RhAgCu2 in Pmm2, No. 25 by r²SCAN => ρ_calc 10.27 g/cm³, mean NN distance 2.608 angstrom, lattice parameter a 2.670 angstrom, unit cell dimension b 4.475 angstrom, lattice parameter c 4.572 angstrom, average nearest-neighbor distance at the 12-coordinate Rh site 2.687 angstrom